DFT results

| crystal | system | theory | remark | result |
|---|---|---|---|---|
| decomposition of adsorbed CCHCHCC to adsorbed CHCC and adsorbed CHC on the Mo(110) surface | - | RPBE//rev-vdW-DF2 | not checked against measurements | reaction energy (each species adsorbed separately) -0.21 eV |
| amorphous Si3N4 with 4.3 F and 4.3 NH per nm² | etch step (*N)SiF3 + F2(g) → *NF + SiF4(g) (F2 breaking the last Si-N back bond; once the site has reacted with 2 HF), at the Si that starts bonded to F at 1.57, F at 1.58, F at 1.58 and N at 1.67 Å, whose 1.67 Å bond breaks, 1.16 nm² cell | r2SCAN+rVV10 | not checked against measurements; its edge-sharing tetrahedra may be unusually reactive; one patch of a glass that a learned potential made; one site of one small amorphous model; the surface is metastable, as it has a lower form | reaction energy (from the separated reactants to the separated products) -2.90 eV |
| SiH<sub>4</sub>(a) + Cl(a) → SiH<sub>3</sub>(a) + HCl(a) step on the Si termination of TiSi(210) (axis lengths b < c < a) | - | rev-vdW-DF2 | not checked against measurements | reaction energy (each species adsorbed separately) 1.17 eV |
| bare Cu(111) slab | reaction pyrrole → C4H4N* + H* (by C-H scission), 0.88 nm² of surface per supercell | rev-vdW-DF2//r2SCAN+rVV10 | not checked against measurements | reaction energy (from the separated reactants to the adsorbed products, with the surface annealed) -0.03 eV |
| the reaction SiF2(CH3)2* → SiF2CH3* + CH3* on Ru(0001) | - | RPBE//rev-vdW-DF2 | not checked against measurements | reaction energy (each species adsorbed separately) -0.23 eV |
| decomposition of adsorbed SiIN(C(CH<sub>3</sub>)(NCH(CH<sub>3</sub>)<sub>2</sub>))(CH(CH<sub>3</sub>)<sub>2</sub>) to adsorbed SiN(C(CH<sub>3</sub>)(NCH(CH<sub>3</sub>)<sub>2</sub>))(CH(CH<sub>3</sub>)<sub>2</sub>) and an adsorbed iodine atom on the Ni termination of δ-Ni<sub>2</sub>Si(100) (indexed with b < a < c) | - | rev-vdW-DF2 | not checked against measurements; the surface itself rearranges | reaction energy (each species adsorbed separately) -0.72 eV |
| CCCC* → 2 C2* on Si-terminated NbSi<sub>2</sub>(10-12) | - | r2SCAN+rVV10//rev-vdW-DF2 | not checked against measurements | reaction energy (each species adsorbed separately) 1.05 eV |
| methylated a-SiO<sub>2</sub> (SiOCH model) with 2.8 Si-CH<sub>3</sub> and 1.4 OH per nm² | reaction [C4H12NSi]* + RuCpEt(CO)2 → [C4H12NSi]Ru(C5H5)Et(CO)* + CO (RuCpEt(CO)2 = dicarbonyl(cyclopentadienyl)(ethyl)ruthenium) at a full inhibitor layer of bis(dimethylamino)dimethylsilane (bound by SiMe2(NMe2)2 + H* → SiC4H12N* + C2H7N; 0.7 per nm²), 1.45 nm² of surface per supercell | optB88-vdW//r2SCAN+rVV10 | not checked against measurements; one patch of a glass that a learned potential made; the slab may have a lower form | reaction energy (from the separated reactants to the adsorbed products) 1.13 eV; reaction energy (from the separated reactants to the separated products) 1.14 eV |
| the reaction SiCl2F* → SiCl2* + F* on Si-terminated NiSi2(111) | - | r2SCAN+rVV10//rev-vdW-DF2 | not checked against measurements | reaction energy (each species adsorbed separately) 0.28 eV |
| CH<sub>2</sub>CH* dissociation to CH<sub>2</sub>C* and H* on Mo/Si-terminated t-MoSi<sub>2</sub>(110) | - | r2SCAN+rVV10//rev-vdW-DF2 | not checked against measurements | reaction energy (each species adsorbed separately) -0.32 eV |
| reaction of adsorbed MoO(OH)Cl<sub>2</sub> with adsorbed H to form adsorbed MoOCl<sub>2</sub> and adsorbed H<sub>2</sub>O on the Si-terminated (110) facet of Mo<sub>3</sub>Si | - | r2SCAN+rVV10//rev-vdW-DF2 | this method puts whole depositions too far uphill | reaction energy (each species adsorbed separately) 0.35 eV |
| loss of one Cl atom from adsorbed Al(CH<sub>3</sub>)BrCl to the surface, forming Al(CH<sub>3</sub>)Br* and Cl*, on Al-terminated Al<sub>3</sub>Ta(110) | - | RPBE//rev-vdW-DF2 | this method puts whole depositions too far uphill | reaction energy (each species adsorbed separately) 0.37 eV |
| HCHO* dissociation to HCO* + H* on the TiN(100) surface exposing both N and Ti | - | rev-vdW-DF2 | not checked against measurements | reaction energy (each species adsorbed separately) 0.97 eV |
| amorphous-phase Si<sub>2</sub>N<sub>2</sub>O | reaction Si-O + HF → Si-F + H-O of one molecule with one Si-O bond, scission of one 1.62 Å bond chosen for its low-lying transition state, with 2 O and 2 N around the attacked silicon and 2 Si subtending 94° at the leaving oxygen | PBE0-D3(BJ) on r2SCAN+rVV10 geometries | the same calculation in r2SCAN+rVV10 missed its lab check on reaction energies; a learned potential made the glass; other bonds change too; the molecule splits at another bond first; the attacked bond doesn't fully break | reaction energy (from the free gas and the empty glass, negative if favourable) -0.81 eV |
| reaction Rh(CH2CHCHCH2)(Cp)* + H* → Rh(CH2CHCHCH2)* + CpH* on Rh(211) | - | RPBE//rev-vdW-DF2 | this method puts whole depositions too far uphill | reaction energy (each species adsorbed separately) -1.39 eV |
| bare W(110) slab | reaction [C4H10O3P]H* + HfCp(NMe2)3 → [C4H10O3P]Hf(C5H5)(NMe2)2* + HNMe2 (HfCp(NMe2)3 = (cyclopentadienyl)tris(dimethylamido)hafnium) at a full inhibitor layer of butylphosphonic acid (bound by BuPO3H2 → PC4H10O3* + ½ H2; 5.4 per nm²), less one molecule per cell,, 1.48 nm² of surface per supercell | optB88-vdW//r2SCAN+rVV10 | not checked against measurements; a product has no bond to the surface, and might desorb; the reference layer relaxed to a lower form | reaction energy (from the separated reactants to the adsorbed products) -0.05 eV |
| H-covered Si(001)-2×1 | reaction SiH2(g) + H* → SiH3* (insertion in a surface bond) at a surface Si atom, 2.36 nm² cell | HSE06-D3(BJ)//r2SCAN+rVV10 | not checked against measurements; a structure isn't fully relaxed | reaction energy (from the separated reactants to the product) -3.04 eV |
| pristine (110) facet of rutile-phase SnO<sub>2</sub> | etch step HBr(g) → Br (on 1 Sn) + H (on 1 O) (HBr splitting its H-Br bond, starting over Sn and O), simulation box with 1.29 nm² in-plane area | RPBE//r2SCAN+rVV10 | not checked against measurements; sensitive to the slab's thickness | reaction energy (from the separated reactants to the product) -1.64 eV |
| bare Co(0001) | reaction [C4H9S]* + HfCl4 → Cl* + [C4H9S]HfCl3 at a full inhibitor layer of butanethiol (bound by BuSH → C4H9S* + ½ H2; 6.1 per nm²), 1.47 nm² cell | optB88-vdW//r2SCAN+rVV10 | not checked against measurements; the separated products may be too high | reaction energy (from the separated reactants to the separated products) 1.15 eV |
| the reaction CF2CO* → CF2* + CO* on Ir(211) | - | RPBE//rev-vdW-DF2 | not checked against measurements | reaction energy (each species adsorbed separately) -2.33 eV |
| CH<sub>2</sub>NH<sub>2</sub>* dissociation to CHNH<sub>2</sub>* + H* on the CoSi<sub>2</sub>(110) surface exposing both Co and Si | - | optB88-vdW//rev-vdW-DF2 | not checked against measurements | reaction energy (each species adsorbed separately) 0.42 eV |
| decomposition of adsorbed CHCHCH to adsorbed C<sub>2</sub>H<sub>2</sub> and adsorbed CH on the Ni(111) surface | - | optB88-vdW//rev-vdW-DF2 | not checked against measurements | reaction energy (each species adsorbed separately) -0.23 eV |
| reaction NH* + O* → OH* + N* on Si-terminated C49-TiSi2(021) (axes a < c < b) | - | r2SCAN+rVV10//rev-vdW-DF2 | not checked against measurements | reaction energy (each species adsorbed separately) 0.19 eV |
| amorphous HfO<sub>2</sub> with 6.7 OH/nm² | reaction O-H* + HfCp2Me2 → O-Hf(C5H5)Me2* + CpH (HfCp2Me2 = bis(cyclopentadienyl)dimethylhafnium), 1.19 nm² of surface per supercell | ωB97M-V//r2SCAN+rVV10 | not checked against measurements; one patch of a glass that a learned potential made | reaction energy (from the separated reactants to the adsorbed products) -1.06 eV; reaction energy (from the separated reactants to the separated products) -0.54 eV; desorption energy of the gaseous product 0.53 eV |
| the reaction CHCHN* → CCHN* + H* on Al/Ni-terminated NiAl(110) | - | rev-vdW-DF2 | not checked against measurements | reaction energy (each species adsorbed separately) 0.50 eV |
| hydroxylated m-ZrO<sub>2</sub>(-111) with 4.5 bridging OH/nm² | reaction O-H* + MoCl5 → O-MoCl4* + HCl at a full inhibitor layer of (dimethylamino)trimethylsilane (bound by SiMe3(NMe2) + H* → SiC3H9* + C2H7N; 3.0 per nm²), 1.33 nm² of surface per supercell | rev-vdW-DF2//r2SCAN+rVV10 | not checked against measurements; a surface atom is drawn up, over an unknown barrier; other bonds change too | reaction energy (from the separated reactants to the separated products) -0.17 eV |
| amorphous MoO3 with 4.1 OH per nm² (a model of molybdenum's native oxide) | reaction O-H* + MoO2Cl2 → O-MoO2Cl* + HCl at a full inhibitor layer of 3-hexyne (bound by hexyne + H* → C6H11*; 2.7 per nm²), 1.46 nm² cell | HSE06-D3(BJ)//r2SCAN+rVV10 | not checked against measurements; one patch of a glass that a learned potential made; the separated products may be too high | reaction energy (from the separated reactants to the separated products) 0.68 eV |
| reaction CoCp(CO)* → Co(CO)* + (Cp)* on Al/Co-terminated CoAl(110) | - | optB88-vdW//rev-vdW-DF2 | this method puts whole depositions too far uphill | reaction energy (each species adsorbed separately) 1.00 eV |
| loss of one H atom from adsorbed CH<sub>3</sub>NH to the surface, forming CH<sub>3</sub>N* and H*, on Al-terminated Al<sub>3</sub>Ti(110) | - | optB88-vdW//rev-vdW-DF2 | not checked against measurements | reaction energy (each species adsorbed separately) -0.18 eV |
| the reaction SiH3CH3* → SiH2CH3* + H* on Ni/Si-terminated NiSi(111) | - | RPBE//rev-vdW-DF2 | not checked against measurements | reaction energy (each species adsorbed separately) -1.16 eV |
| CH<sub>3</sub>Cl* → CH<sub>3</sub>* + Cl* on the Mo/N-terminated β-Mo<sub>2</sub>N(001) surface | - | rev-vdW-DF2 | not checked against measurements | reaction energy (each species adsorbed separately) -1.86 eV |
| CH<sub>3</sub>CH(CH<sub>3</sub>)OH* dissociation to CH<sub>3</sub>CH(CH<sub>3</sub>)O* + H* on the (110) face of the γ phase of TiAl, Al-terminated | - | rev-vdW-DF2 | not checked against measurements | reaction energy (each species adsorbed separately) -1.22 eV |